1. low-density non-crystalline InGaZnO4 (mass density 4.75 g/cm³), Ga atom (with a share of the trapped electrons; neighbours O at 1.87, 1.89 and 1.94 Å; nearest metal Ga at 2.42 Å; 3.14 Å from the defect) at interstitial H (charge -1; as a hydroxyl; nearest metals Ga at 2.4 Å, Zn at 2.6 Å, In at 2.6 Å, Ga at 3.0 Å and Ga at 3.1 Å): LAK on r²SCAN geometries (remark: such values missed their lab check; a learned potential made the glass; metals trap two of the electrons, and in HSE06 such forms are almost never as stable as charge +1; includes a lasting rearrangement of the glass; the sign means little, as η is near 1) ⁷¹Ga QCC (C_Q) 19.9 MHz, EFG tensor asymmetry 0.96